* (112̄0)-oriented rhombohedral VTiCN surface (space group R3m), 4.4 Å film: DFT-LDA density of states within about 0.2 eV of the Fermi level 0.506 states/eV per atom
* TaNi3 (space group Pmmn), (100) surface, 6.3 Å film: vdW-DF-cx density of states within about 0.2 eV of the Fermi level 0.436 states/eV per atom
* monoclinic TaSnS₂Se₂ (space group Pm), free-standing 2D crystal, 1 layer: r²SCAN+rVV10 density of states within about 0.2 eV of the Fermi level 0.382 states/eV per atom
* (001)-oriented monoclinic W₃Mo₂ surface (space group C2/m), 5.0 Å film: PW91 density of states within about 0.2 eV of the Fermi level 0.985 states/eV per atom